DFT results

Within DD-PBE0, a single N-for-O substitution in an amorphous oxide with cation composition In:Ga:Zn = 3:2:1 (O site, original bond lengths 2.00 Å (Ga) and 2.15, 2.17, 2.23 Å (In), Fermi energy at the CBM, relative to ½N2 and ½O2) (remark: a learned potential made the glass; not checked against measurements, and a related check on crystals missed; a single hole may be bound too weakly; one site in one model) is found to have an energy of formation for charge state 0 of 5.10 eV.